GdCoSi3 (I4mm), (100) surface, 6.0 Å film
functional: HSE
work function: 4.1 eV

gadolinium monosilicide(010) surface (Pnma), slab thickness = 7.7 Å
functional: r²SCAN
work function: 3.3 eV

Y2Co2Zn (Immm), (100) surface, 4.0 Å film
functional: N12
work function: 2.7 eV

Mg₂Y₃Sc, thin (101)-oriented layer, ~14 Å thick ({301} of the parent tetragonal lattice), outermost Mg replaced by In
functional: BLYP
work function: 2.5 eV

Ti₅Ru₆As(001) surface (Immm), slab thickness = 6.4 Å
functional: HSE
work function: 4.6 eV

CaYS₂(110) surface (P4/mmm), slab thickness = 8.3 Å
functional: GGA-PBEsol
remark: doubtful
work function: 2.3 eV

terbium dodecaboride(001) surface (Fm3̄m), slab thickness = 7.4 Å
functional: HISS
remark: doubtful
work function: 5.3 eV
measured: TbB12 (phase not stated): work function = 4.5 eV (compact sample, effective value at 1900 K, thermionic emission)

TaSn₂(0001) surface (P6₄22), slab thickness = 14.8 Å
functional: HSEsol+SOC
work function: 4.4 eV

HfNbMnCo(110) surface (F4̄3m), slab thickness = 8.7 Å
functional: TASK
work function: 4.0 eV

copper germanide(100) surface (I4/mmm), slab thickness = 11.0 Å
functional: r²SCAN
work function: 4.7 eV
measured: Cu3Ge (ε1 (orthorhombic), Pmmn): work function = 4.47 eV (film, epitaxial on c-plane sapphire, twinned, average over surface, KPFM)

Sr₂Cu(101) surface (I4/mmm), slab thickness = 11.0 Å
functional: rev-vdW-DF2
work function: 2.6 eV

Pd₃Te₂, thin (010)-oriented layer, t ≈ 11 Å, outermost Te atoms replaced with S
functional: HSE03
work function: 5.1 eV

InGa2N2As (Imm2), (010) surface, 7.3 Å film
functional: HSE
work function: 3.8 eV

VSn (I4/mmm), (001) surface, 14.8 Å film
functional: BLYP
work function: 3.9 eV

Rb₂ZnGe(010) surface (Cmcm), slab thickness = 19.6 Å
functional: GGA-PBEsol
work function: 2.5 eV

Y₅RhAu₄(110) surface (P4/mmm), slab thickness = 10.0 Å
functional: r²SCAN
work function: 3.3 eV